DFT results

With DFT-LDA, we obtain for AlGa3Sb3As (Amm2, no. 38) (remark: doubtful: it includes the strain energy of another functional's geometry) an enthalpy of mixing ΔH_mix from the Amm2 end members Ga3AlSb4 and Ga3AlAs4 of 38.37 meV per atom.